First-principles data

Compound & Symmetry & Case & Theory & Remark & Surface energy per unit area [J m-2] & observed \\
\hline
(11-20)-oriented NaBiSe2 surface & R3m & 9.8 Å thick film & r2SCAN+D3(BJ) & doubtful: it includes the strain energy of another functional's geometry & 0.14 & - \\
(11-20)-oriented B2NP surface & R3m & 4.3 Å thick film & DFT-PBEsol & - & 1.11 & - \\
CdHg2Te3 & Imm2 & (010) surface, 20.8 Å film & PET-OMat-S+D3(BJ) (machine-learned potential) & - & 0.27 & - \\
(10-10)-oriented AgPd2AuSn2 surface & P-3m1 & 12.1 Å thick film & DFT-PBEsol & doubtful: the cells may differ in a second way, such as a distortion that only some of them made, so their differences needn't come from the stated change & 0.96 & - \\
TiSe & Pnma & (100) surface, 9.6 Å film & DFT-PBE & doubtful: it includes the strain energy of another functional's geometry & 1.20 & - \\
(001)-oriented PtSn4 surface & Ccce & 6.4 Å thick film & PET-OMAD-S (machine-learned potential) & - & 0.76 & - \\
HfTiN & Cmmm & (010) surface, 7.5 Å film & MACE-MPA-0 (machine-learned potential) & - & 2.34 & - \\
BeFeNi2 & P4/mmm & (110) surface, 7.2 Å film & DFT-PBE & - & 2.41 & - \\
(110)-oriented B1 lithium chloride surface & - & 14.6 Å thick film & DFT-PBE & - & 0.30 & - \\
(010)-oriented TaPO surface & P2_1/c & 8.5 Å thick film & DFT-r2SCAN & doubtful: it includes the strain energy of another functional's geometry & 1.28 & - \\
(010)-oriented ordered Sc0.5Al0.5N surface & C2/m & 7.6 Å thick film & BLYP & doubtful: it includes the strain energy of another functional's geometry & 2.53 & - \\
(110)-oriented Ti2PdZn surface & P4mm & 9.0 Å thick film & DFT-PBEsol & doubtful: it includes the strain energy of another functional's geometry & 1.81 & - \\
Cu & Fm-3m & (001) surface, 10.7 Å film & revPBE & doubtful: it includes the strain energy of another functional's geometry & 1.22 & Cu (Fm-3m): mean surface energy = 1.7 J/m² (approximate, solid-vapour) \\
(110)-oriented WMoN surface & I4_1md & 4.5 Å thick film & WC & doubtful: it includes the strain energy of another functional's geometry & 3.05 & - \\
MnPtSb & F-43m & (110) surface, 8.8 Å film & CHGNet 0.3.0 (machine-learned potential) & - & 0.51 & - \\
(11-20)-oriented ZrWC surface & P3m1 & 6.3 Å thick film & PET-MAD-S 1.6 (machine-learned potential) & - & 2.97 & - \\